Calculated properties

crystal  symmetry  system  method  result
Y2FeO5  Pnma  -  r²SCAN+U  electric field gradient V_zz at Fe 5.12 ×10²¹ V/m²; Fe quadrupolar asymmetry parameter η_Q 0.91
Cr3Mn3B4  Amm2  -  r²SCAN+SOC  total spin magnetisation (μ₀M_spin) 0.91 T
MgCuSn2As4  I-4, tetragonal  -  r²SCAN+rVV10  distance between the nearest copper and arsenic atoms 2.36 angstrom; distance between the nearest magnesium and arsenic atoms 2.59 angstrom; distance between the nearest tin and arsenic atoms 2.62 angstrom
Ti4ZnGeC2  P-6m2, hexagonal  -  r²SCAN  DOS at the Fermi level 0.38 per eV per atom
Pb3MgCl8  R-3m  -  r²SCAN+rVV10  mean Bader effective charge Q_B of Pb 1.33 e; mean Bader effective charge Q_B of Mg 1.75 e; mean Bader effective charge Q_B of Cl -0.72 e
Sc2TeSe2  Immm, orthorhombic  -  r²SCAN+rVV10  electric field gradient V_zz at Sc -0.27 ×10²¹ V/m²; Sc quadrupolar asymmetry parameter η_Q 0.57; Sc quadrupolar coupling constant C_Q (absolute value) 1.45 MHz; highest-frequency Sc NQR line 0.300 MHz; electric field gradient V_zz at Te -10.3 ×10²¹ V/m²; Te quadrupolar asymmetry parameter η_Q 0.26
CoNi  P-3m1  -  r²SCAN  Co 3d partial density of states at the Fermi level per eV per Co atom 0.52; Ni 3d partial density of states at the Fermi level per eV per Ni atom 0.72
NaTmGe2O6  C2/c, monoclinic  -  r²SCAN  distance between the nearest germanium and oxygen atoms 1.71 angstrom; distance between the nearest thulium and oxygen atoms 2.12 angstrom; distance between the nearest sodium and oxygen atoms 2.45 angstrom
BaCeBr6  Cc  -  r²SCAN+rVV10  distance between the nearest cerium and bromine atoms 2.75 angstrom; distance between the nearest barium and bromine atoms 3.19 angstrom
TlCd2InCl6  C2/c, monoclinic  -  r²SCAN+rVV10  average volume of thallium atoms by Bader partitioning 30.7 Å^3; average volume of cadmium atoms by Bader partitioning 18.0 Å^3; average volume of indium atoms by Bader partitioning 27.3 Å^3; average volume of chlorine atoms by Bader partitioning 30.2 Å^3
Y2InGe2  P4/mbm, tetragonal  -  r²SCAN  Y 4d partial density of states at the Fermi level per eV per Y atom 0.57; In 5s partial density of states at the Fermi level per eV per In atom 0.23; In 5p partial density of states at the Fermi level per eV per In atom 0.22; Ge 4s partial density of states at the Fermi level per eV per Ge atom 0.061; Ge 4p partial density of states at the Fermi level per eV per Ge atom 0.21
CsRb2PaCl8  P2/m, monoclinic  -  r²SCAN+rVV10  Rb quadrupolar coupling constant C_Q (absolute value) 17.2 MHz; highest-frequency Rb NQR line 9.03 MHz
CoGaAlO4  P4_122, tetragonal  -  r²SCAN+U  occupation n_3d per Co atom 7.2; barycentre of the filled part of the Co 3d band referenced to the valence band edge E_v -2.39 eV; occupation n_4s per Ga atom 0.5; barycentre of the filled part of the Ga 4s band referenced to the valence band edge E_v -6.86 eV; occupation n_4p per Ga atom 0.7; barycentre of the filled part of the Ga 4p band referenced to the valence band edge E_v -4.97 eV
K2PbVCl6  P-1, triclinic  -  r²SCAN+U+rVV10  size of the spin moment per vanadium atom with spin-orbit interaction included 2.49 μB
C16H8S3  Pmn21  -  r²SCAN+rVV10 shifted to the HSE06 gap  energy at which direct absorption first reaches 1 per micrometre 3.20 eV; calculated blueshift of the absorption onset from the bandgap 0.35 eV; energy at which direct absorption first reaches 10 per micrometre 3.24 eV; direct absorption coefficient at 589 nm 0.00 per μm; photovoltaic efficiency limit of a 0.5 μm film from direct optical transitions 2.4 %
BaPtSi  P2_1/c, monoclinic  -  r²SCAN  formation energy per atom -1.00 eV/atom
Na2AgTcF8  Cmmm, orthorhombic  -  r²SCAN  total magnetic moment per atom 0.00 Bohr magnetons per atom
Cs3KAu3  C2/m, monoclinic  -  r²SCAN  DOS at the Fermi level 0.28 per eV per atom
YHf2Zr3N6  C2/m, monoclinic  -  r²SCAN  ε_1 at 633 nm -12; imaginary part of the dielectric function at 633 nm 1.9
Ba3IrZn  P2_1/m, monoclinic  193Ir Mössbauer spectrum  r²SCAN+rVV10  Ir isomer shift δ (vs. Ir metal) 2.38 mm/s
Cs3Ba4(CO3)3F5  P6_3mc, hexagonal  -  r²SCAN  occupation n_5p per Cs atom 5.9; barycentre of the filled part of the Cs 5p band referenced to the valence band edge E_v -6.57 eV; occupation n_5p per Ba atom 5.9; barycentre of the filled part of the Ba 5p band referenced to the valence band edge E_v -10.31 eV; occupation n_2p per C atom 1.4; barycentre of the filled part of the C 2p band referenced to the valence band edge E_v -5.51 eV
NaBa4P3O  I4/mcm, tetragonal  -  r²SCAN+rVV10 shifted to the HSE06 gap  calculated blueshift of the absorption onset from the bandgap 0.32 eV; energy at which direct absorption first reaches 10 per micrometre 2.67 eV; direct absorption coefficient at 589 nm 6.6 per μm; photovoltaic efficiency limit of a 0.5 μm film from direct optical transitions 21.1 %
BaMg4Sn2  P42/mnm  -  r²SCAN  intensity reflection coefficient at 450 nm 58 %; intensity reflection coefficient at 550 nm 60 %; intensity reflection coefficient at 633 nm 57 %; intensity reflection coefficient at 650 nm 57 %
Ti2AgN  Pmmn, orthorhombic  -  r²SCAN  electric field gradient V_zz at Ag -1.02 ×10²¹ V/m²; Ag quadrupolar asymmetry parameter η_Q 0.94; electric field gradient V_zz at N -0.66 ×10²¹ V/m²; N quadrupolar asymmetry parameter η_Q 0.06; N quadrupolar coupling constant C_Q (absolute value) 0.327 MHz; highest-frequency N NQR line 0.250 MHz